{"formula": "Zn substituting for one Si atom at a depth of 4.4 Å in Si-terminated tetragonal MoSi₂(112)", "xc": "BEEF-vdW on rescaled rev-vdW-DF2 geometries", "remark": "the same calculation in rev-vdW-DF2 missed its lab check on pure metals", "substitutional energy of Zn at the Si site (μ_Zn and μ_Si from the pure solids) [eV]": 1.27}
{"formula": "stepped Ru(101̄5) with one top-plane Ru atom replaced by P", "xc": "r²SCAN+rVV10 on rescaled rev-vdW-DF2 geometries", "remark": "the same calculation in rev-vdW-DF2 missed its lab check on pure metals", "E_form(P_Ru) with respect to PH₃(g) − 3/2 H₂(g) and solid Ru [eV]": -2.75, "solute segregation energy (zero at the corresponding site 3.9 Å deep, negative where this site is more stable) [eV]": -3.11}
{"formula": "one substitutional fluorine atom on the titanium sublattice 2.8 Å beneath the Si/Ti-terminated (131) facet of TiSi₂ in the C54 structure", "case": "unit cell with a < b < c, F leaves the site during geometry optimization", "xc": "r²SCAN+rVV10 on rescaled rev-vdW-DF2 geometries", "remark": "the same calculation in rev-vdW-DF2 missed its lab check on pure metals; a host atom moved far off its site", "substitution energy of F for Ti (F referenced to gas-phase HF minus ½ H₂, Ti to solid Ti) [eV]": 3.98}
{"formula": "Ni/Si-terminated NiSi(111) with one Ni atom 0.5 Å below the surface replaced by As", "case": "indexed with b < a < c, As off-site after relaxation", "xc": "BEEF-vdW on rescaled rev-vdW-DF2 geometries", "remark": "the same calculation in rev-vdW-DF2 missed its lab check on pure metals", "incorporation energy of As in place of Ni (As supplied by gaseous AsH₃ minus 3/2 H₂, removed atom added to the ferromagnetic Ni crystal) [eV]": 0.02}
{"formula": "Mo(111) slab with a single Cl-for-Mo substitution at 2.5 Å depth", "xc": "RPBE on rescaled rev-vdW-DF2 geometries", "remark": "the same calculation in rev-vdW-DF2 missed its lab check on pure metals", "substitution energy of Cl for Mo (Cl referenced to gas-phase HCl minus ½ H₂, Mo to solid Mo) [eV]": 4.70, "solute segregation energy (zero at the corresponding site 5.2 Å deep, negative where this site is more stable) [eV]": 0.09}
{"formula": "Pt in place of one Rh atom 1.2 Å below the Rh(110) surface", "xc": "BEEF-vdW on rescaled rev-vdW-DF2 geometries", "remark": "the same calculation in rev-vdW-DF2 missed its lab check on pure metals", "substitutional energy of Pt at the Rh site (μ_Pt and μ_Rh from the pure solids) [eV]": -0.14, "solute segregation energy (zero at the corresponding site 5.2 Å deep, negative where this site is more stable) [eV]": -0.11}